DFT results

* Ca3AsSb (space group Pmm2): vdW-DF-cx calculated direct band gap 0.820 eV
* InCu7O4 (space group P2/m), at 8 GPa: PBEsol (remark: doubtful) volume per atom 12.2 A^3/atom
* NbSSe (space group P-3m1), fixed MoSSe cell: PBE+D3(BJ) bulk modulus K 56 GPa
* Na4Au2CTe (space group Amm2), fixed Na4Au2CSe cell: revTPSS (remark: doubtful) density of states within about 0.2 eV of the Fermi energy 0.048 states/eV per atom